Computed values

Cs2PdHgCl6 (space group I4/mmm), (100) surface, 7.4 Å film; GGA-PBEsol; E_surf 0.2 J m-2
B5PAs3Sb (space group R3m), (11-20) surface, 5.1 Å film; MS-PBEl; work function φ 5.4 eV
Ga3NPSb (space group C2), Te substituting for Sb, 1 in 5; r²SCAN; density of states within about 0.4 eV of the Fermi energy 0.132 states/eV per atom
Rb3MnH5 (space group I4/mcm), neutral H vacancy (1-fold site), 36-atom cell, chemical potentials of the pure elements; DFT-LDA (remark: not the ground state; doubtful: it includes the strain energy of another functional's geometry); E_form 1.2 eV
Nb5Se4 (space group I4/m); MS1 (remark: doubtful: the average over energy may be far from the value at the Fermi level itself, and can even change the other way); density of states within about 0.4 eV of the Fermi energy 0.526 states/eV per atom
Nb2Pd (space group Fmmm), (100) facet, 3.6 Å slab; HISS+SOC (remark: doubtful: it includes the strain energy of another functional's geometry); E_surf 2.5 J m-2
ordered LaP0.8As0.2, slab cut parallel to the (001) plane, ~11 Å thick ({110} of the parent cubic lattice), outermost La replaced by Nd; GGA-PBEsol; work function φ 3.5 eV
NaH3O2 (space group Pbca); rVV10 (remark: doubtful: it relaxed to a cell whose proportions differ from the given one's by over 8%); effective mass of electrons 0.47 mₑ
AuSnSb2 (space group I-42d); r2SCAN+SOC; density of states within about 0.4 eV of the Fermi energy 0.430 states/eV per atom
Ni3AuC (space group R-3m); optPBE-vdW; density of states within about 0.4 eV of the Fermi energy 0.935 states/eV per atom; spin polarization around the Fermi energy -9.35 %; maximum site-projected spin moment 0.178 μB
HfZrCo2Ni2Zn2 (space group P-4m2); DFT-LDA; calculated energy gap 0.0 eV
Zr6CO (space group R32); SOGGA; density of states within about 0.4 eV of the Fermi energy 0.798 states/eV per atom
BaNb4O6 (space group P4/mmm), Pb substituting for Nb (5-fold site), 25% Pb; DFT-LDA; density of states within about 0.4 eV of the Fermi energy 0.164 states/eV per atom
MoReS3Te (space group Pm), two-dimensional (2D) nanosheet, 3-layer stack; rVV10; cleavage energy 0.5 J m-2
ordered Zr2.5Ti0.5Zn2 (space group P4/mmm), (110) facet, 4.6 Å slab; r²SCAN; density of states within about 0.2 eV of the Fermi energy 0.870 states/eV per atom
Ti2GaC MAX phase, substitutional Si impurity at the Ga site, 1/8 substitution; r²SCAN; ΔE_sub -0.2 eV
SrBi2S4 (space group Cmcm), substitutional As impurity at the S site (next to 4 Bi), 1/16 substitution; DFT-LDA; total spin moment per cell 0.997 μB
Au4In3Sb (space group Cm); PET-OMat-S (machine-learned potential); enthalpy of formation -0.2 eV/atom
TaMn4Rh (space group F-43m), Cr substituting for Mn, 1 in 16; HSE (remark: doubtful: the average over energy may be far from the value at the Fermi level itself, and can even change the other way); density of states within about 0.4 eV of the Fermi energy 0.602 states/eV per atom
ordered Sn0.25Si0.25Ge0.5 (space group Amm2), neutral Sn vacancy (next to 4 Ge), 32-atom cell, chemical potentials of the pure elements; GGA-PBEsol (remark: doubtful: the cell, or its vacuum, may be too small for this result); E_form 2.2 eV
La2Rh2Au (space group Cmmm), neutral antisite Au on the Rh sublattice, 25-atom cell, chemical potentials of the pure elements; r²SCAN; E_form -0.2 eV
Ag2ZnF5 (space group Cmcm); r2SCAN+SOC; calculated energy gap 0.0 eV
Zr3Nb2MoN6 (space group P-6m2), neutral N vacancy (site 2 of 3), 48-atom cell, chemical potentials of the pure elements; HSE (remark: doubtful: it includes the strain energy of another functional's geometry); E_form 3.1 eV
BaIr4In6, slab cut parallel to the (001) plane, ≈10-Å-thick layer with the outermost In substituted by Ga, indices in the ordered crystal's lattice basis; mBEEF; work function φ 4.1 eV